Computed values

A (1 0 0)-oriented surface of tetragonal Cd₂ZnS₂Se (#119) (slab thickness = 4.1 Å) was studied in HSE06@PBE, where its computed band gap equals 2.9 eV. A free-standing 2D crystal of Al₅GaSe₆ was studied in PBE+D3 (remark: doubtful), where its VBM depth below vacuum equals 5.6 eV. Within MACE-MPA-0 (machine-learned potential), monoclinic ordered W₀.₂₅Mo₀.₇₅ (#12) is found to have a mean atomic volume of 16 Å³/atom. Within DFT (r2SCAN), a (1 0 0)-oriented surface of tetragonal Pb₃STe₂ (#139) (slab thickness = 11.1 Å) is found to have a computed smallest valence-to-conduction band gap at the same k-point of 0.467 eV. Within PET-OMAD-S (machine-learned potential), Cs2SnI6 (Fm-3m) is found to have a Hill shear modulus of 6.33 GPa, a VRH Young's modulus of 15.90 GPa, an elastic stiffness constant C11 of 16.37 GPa, an elastic stiffness constant C12 of 8.09 GPa, an elastic stiffness constant C44 of 8.41 GPa and a Poisson's ratio νH in the Hill approximation of 0.256. A (1 0 1)-oriented surface of tetragonal Th₂Al (#140) (slab thickness = 4.5 Å) was studied in r²SCAN+SOC, where its work function Φ equals 3.2 eV. rhombohedral SbAsI₆ (#146) was studied in MACE-MPA-0+D3(BJ) (machine-learned potential), where its bulk modulus B0 equals 12 GPa. The (010) surface of monoclinic KO3Cl (P21/m) (5.6 Å film) was studied in DFT-LDA, where its VBM depth below vacuum equals 7.0 eV.